Simulation summary

Task: estimate the ωB97X-D3(BJ) result for gaseous CHF2Br⁺ (doublet, cation of: bromodifluoromethane).
Answer: ∠F–C–H 118 degrees